Computed values

Crystal & Space group & Case & Theory & Calculated band gap [eV] \\
\hline
BaCaMgTe3 & Cmcm & +3% biaxial strain in the (100) plane & hybrid DFT (HSE06) & 2.39 \\